Computed values

compound  symmetry  system  theory  remark  result
titanium monosilicide  No. 65  (010) facet, 6.3 Å thick layer  GGA-PBE  -  surface energy γ 1.11 J/m^2
wolframite nickel tungsten oxide  -  (001) facet, 9.8 Å thick layer  GGA-PBEsol  -  mean nearest-neighbor separation 1.846 angstrom; film thickness (nucleus to nucleus) 9.046 angstrom; min. internuclear distance 1.764 angstrom
CsInI2  P-3m1  -  r²SCAN  doubtful: it includes the strain energy of another functional's geometry  formation energy from the elements -1.23 eV/atom
HfMgO$_8$Ta$_2$  No. 5  V$_{Ta}$ (q = 0) (site 1 of 2), 24 atoms per supercell  GGA-PBE  -  theoretical largest spacing between adjacent energy levels near the Fermi level 2.858 eV; theoretical HOMO-LUMO gap 0.020 eV
cubic indium mononitride  -  (110) facet, 8.9 Å thick layer  GGA-PBE  -  ionisation energy 5.20 eV
CoPtSi$_4$  No. 166  -  MACE-MPA-0 (machine-learned potential)  without LO-TO splitting  maximum zone-center phonon frequency (no LO-TO splitting) 357 cm-1
TaWN2  Pmm2  neutral H interstitial, 32-atom cell  GGA-PBEsol  -  mean density of states in a window of roughly ±0.4 eV centred on E$_F$ 0.385 states/eV per atom
B2 CoFe  -  Zn$_{Co}$, 1 out of 16  GGA-PBE  -  a 2.847 angstrom; average bond length at the dopant site (8 nearest neighbors) 2.510 angstrom; lattice volume change on a per-atom basis 0.546 %